phosphorus-doped oxide (PSG) with 1 P per 8 Si (Si32P4O74 cell), reaction P=O + HF → P(F)-OH of one molecule with one P=O bond, at one 1.45 Å bond picked for a low transition state, with the attacked P bonded to 4 O, and the double bond's O to 1 P, with the molecule beside it, before it reacts by r²SCAN+rVV10 (remark: the glass is a bond-switching model) -> q_Bader(attacked P) 3.80 e, partial charge on the double bond's oxygen from Bader analysis -1.46 e, Bader charge on the F atom of the molecule -0.82 e, Bader charge of the transferred hydrogen 0.74 e